Computed values

r2SCAN run on ordered Ta1.5Nb0.5O5 (space group Cm), N atom occupying an O lattice site (site 8 of 8), 10% N finished: total spin magnetic moment of the cell = 1 μ_B
PBEsol+D3(BJ) run on barium zincate(010) (space group Pna21), 7.3 Å film finished: electron affinity (EA) = 1.09 eV